With HSEsol, we obtain for Mg16CuGe16Sb31 (P2) a mean atomic volume of 30 Å³/atom.
With r2SCAN, we obtain for NaSr7Ge8O24 (Pm-3m) a modulus of rigidity of 128 GPa and a Young's modulus of 315 GPa.
Calculations on LiLa6Cu5Bi8 (I-4) with r²SCAN+rVV10 yield an E_form of -0.8 eV per atom.
With PBEsol, we obtain for Zr2GeO6 (C2/c) an E_form of -2.9 eV per atom.
With r2SCAN, we obtain for Fe3Al2 (Pmmm) a magnetic moment of 1.3 μB per atom.
With HSE06, we obtain for Mg3BeS4 (I-42m) a theoretical VBM–CBM gap of 4.5 eV.
With HSEsol, we obtain for chalcopyrite MgSiP2 a magnetic moment of 0.0 μB per atom.
Calculations on the point defect He_i in double perovskite Sr2GdRuO6 with r2SCAN yield a change in total magnetic moment of the cell on adding one He atom of 0.00 μB.
With r²SCAN+rVV10, we obtain for BaCdSiSe4 (I222) a theoretical VBM–CBM gap of 2.3 eV.
Calculations on Cu2Ga2TeSe3 (C2) with r2SCAN yield a modulus of rigidity of 31 GPa and a Young's modulus of 80 GPa.
Calculations on the (10-116) surface of Ag4ScSn3Te8 (R-3m) with BEEF-vdW, on RPBE's structures yield a H adsorption energy (BEEF-vdW) of 0.22 eV, a BEEF-vdW-computed energy of adsorption for CO of -0.58 eV and a BEEF-vdW adsorption energy difference E_ads(H) − E_ads(CO) of 0.80 eV.
With r2SCAN, we obtain for the (001) surface of TiO2 (Pbca) a surface energy per unit area of 1.2 J/m^2. Experiment gives TiO2 (rutile, P42/mnm) a mean surface energy of 2.2 J/m² (anhydrous surface).
With r2SCAN, we obtain for Nd2Ni2In (P4/mbm) a bulk modulus B0 of 77 GPa.
With r²SCAN+U+rVV10, we obtain for K4W3Mo3O20 (P21) a theoretical VBM–CBM gap of 3.5 eV.
With r2SCAN, we obtain for Zr2Ti19Al39 (Pmm2) an E_form of -0.5 eV per atom.
With r²SCAN+rVV10, we obtain for Be2V2O7 (P-1) an E_form of -2.6 eV per atom.
Calculations on BaCa4O5 (I4/m) with r2SCAN yield a modulus of rigidity of 63 GPa and a Young's modulus of 157 GPa.
With r2SCAN, we obtain for TaPd24Cu2Zn10Al11 (P-3m1) a bulk modulus B0 of 166 GPa.
With r²SCAN0, we obtain for Sr2CrO3 (Immm) an E_form of -2.8 eV per atom.
Calculations on La4SbO4Cl2 (I4/mmm) with r²SCAN+rVV10 yield a mean atomic volume of 21 Å³/atom.
Calculations on NbGeAs (P4/nmm) with revTPSS yield an E_form of -0.6 eV per atom.
Calculations on a (116)-oriented MgGeN2 surface (I-42d) with r2SCAN (remark: may be polar) yield a surface energy per unit area of 2.5 J/m^2.
Calculations on SrPbTe2 (I41/amd) (gap: HSE06, wavelength: 589, thickness: 500) with r²SCAN+rVV10 with independent particles and HSE06's gap, at long wavelengths yield a static refractive index in the independent-particle approximation of 3.29 and a Δn(ω→0) in the IPA of 0.386.
With r2SCAN, we obtain for RhTaO4 (I41md) an E_form of -2.2 eV per atom.